crystal, space group, method, frequency of the lowest Γ-point optical mode (negative values denote imaginary frequencies) [cm-1]
Ba₂TeI₂, R3̄m, r²SCAN+rVV10, 40.94